DFT results

Task: estimate the r2SCAN+rVV10 result for Mg2BeCl6 (space group C2/c).
Answer: Cl 3p orbital occupancy per atom 5.6 and occupied Cl 3p band centre relative to the VBM -1.35 eV